First-principles data

BeZnS2 [R3m], +1% biaxial strain in the (0001) plane / PBE+U / average electron effective mass: 0.42 m0
Mg$_{2}$HgO$_{3}$ [P-3m1] / DFT (PBEsol) / average electron effective mass: 0.21 m0
willemite-II Si3N4 [I-43d] / DFT (PBEsol) / average electron effective mass: 0.73 m0; vs measured: Si3N4 (amorphous): electron mass = 0.5 m_e (film, approximate value)
BaCaTi2O6 [P4/mmm], +1.8% shear strain between [110] and [001] / RPBE / average electron effective mass: 0.59 m0
w-aluminium nitride, +2% uniaxial deformation along [0001] / DFT (PBEsol) / average electron effective mass: 0.29 m0
Li$_{2}$NbBiO$_{6}$ [R3] / DFT (r2SCAN) / average electron effective mass: 0.68 m0
RbOH [P21/m], +0.75% biaxial strain in the (010) plane / DFT (PBEsol) / average electron effective mass: 0.42 m0
Lu2GaScO6 [P-6m2], +4.5% uniaxial strain along [1-100], other dimensions held / vdW-DF2 / average electron effective mass: 0.91 m0